Computed values

1. 4-atom Ag cluster on the β-Si3N4(10-10) surface with NH2 and NH groups at 4.5 and 4.5 per nm², respectively, most stable flat-lying geometry: r²SCAN+rVV10 minimum Ag-Ag interatomic distance in the cluster 2.71 Å, minimum distance to surface N atoms 2.28 Å, qB(cluster) -0.09 e, Σm_Hirshfeld over the cluster atoms (spin only) 0.0 Bohr magnetons, metal–support adhesion energy of the whole cluster, with the free cluster held in its adsorbed shape (positive if bound) 2.96 eV
2. a 4-atom Ag cluster on bare RuAl(110), lowest heaped or upright form: PBEsol minimum Ag-Ag interatomic distance in the cluster 2.69 Å, minimum distance to surface Al atoms 2.63 Å, qB(cluster) -0.56 e, Σm_Hirshfeld over the cluster atoms (spin only) 0.0 Bohr magnetons, metal–support adhesion energy of the whole cluster, with the free cluster held in its adsorbed shape (positive if bound) 6.49 eV